Simulation summary

- orthorhombic scandium monosilicide (010)/rhombohedral gallium oxide (10-11) interface: r²SCAN+rVV10 minimum atom–atom distance between film and substrate 1.98 angstrom, interfacial dipole -2.30 eV
- δ-Ni2Si (001)/orthorhombic SrCaSi (100) interface: r²SCAN+rVV10 minimum atom–atom distance between film and substrate 2.31 angstrom, interfacial dipole 2.74 eV
- crystalline TaZrC2 gate on zirconia: r²SCAN with HSE06 band edges (remark: a learned potential made the glass; doubtful) p-type SBH 3.989 eV
- calcium monosilicide gate on zirconia: r2SCAN (remark: a learned potential made the glass) vacuum work function of the separated metal slab 2.789 eV, work of separation W_sep without relaxation 2.608 J/m2
- orthorhombic Ag2BaSnSe4 (010)/cubic cadmium sulfide (111)A interface: r²SCAN+rVV10 ideal work of separation 0.71 J/m2, minimum atom–atom distance between film and substrate 2.54 angstrom, interfacial dipole 0.07 eV
- diiron arsenide on a zinc oxide (000-1) substrate: r²SCAN with HSE06 band edges (remark: this method failed its lab check) n-type SBH 0.27 eV, p-type SBH 2.23 eV
- iridium (111) on a rock salt-type lithium chloride (001) substrate: r²SCAN+rVV10 interfacial distance 2.66 angstrom
- amorphous SiO2/largely crystalline HfO2 with a mixed oxide layer of 50% P and 50% W: r²SCAN with HSE06's opening (remark: a learned potential made the glass) computed Eg(slab) 3.658 eV
- indium arsenide–CdxMg1−xSe (x = 0.375) heterointerface, strained to GaAs0.1875Sb0.8125 (110): HSE06 + SOC (remark: this method failed a lab check: barrier for electrons) electron barrier from InAs into Cd0.375Mg0.625Se 0.781 eV
- monolayer α-In2Se3 (tetrahedral In down) on CuZn(110): r²SCAN+rVV10 ideal work of separation (unrelaxed) 0.460 J/m2, interlayer distance 2.724 angstrom, contact work function 4.866 eV, sheet-induced vacuum level shift 0.766 eV
- cubic cadmium sulfide (110)/cubic cadmium selenide (110), fit 2: r²SCAN+rVV10 with HSE06 band edges (remark: this method missed its lab check) hole barrier from CdS into CdSe -0.54 eV, electron barrier from CdSe into CdS 0.18 eV
- cubic LaCd (110)/orthorhombic Ca3GeO (121) interface: r²SCAN+rVV10 minimum atom–atom distance between film and substrate 2.95 angstrom, interfacial dipole 1.38 eV
- B2 TiTc (110)/orthorhombic indium(I) bromide (010) interface: r²SCAN+rVV10 (remark: this method failed a lab check: work of separation) ideal work of separation 1.33 J/m2
- monoclinic niobium diantimonide (10-1)/orthorhombic zirconium(IV) nitride (100) interface: r²SCAN+rVV10 minimum atom–atom distance between film and substrate 1.90 angstrom, interfacial dipole 1.17 eV
- orthorhombic ScAlN2 (110) [wurtzite (10-10)] contacted by cubic iridium (100): r²SCAN+rVV10 with HSE06 band edges (remark: this method failed a lab check: a barrier's change between two metals on one substrate) n-type SBH 2.32 eV, p-type SBH 1.89 eV
- amorphous La1O1.09N0.27 on Si: r²SCAN with hybrid band edges (remark: a learned potential made the glass; this method failed its lab check) electron tunneling barrier 1.034 eV, hole tunneling barrier 1.057 eV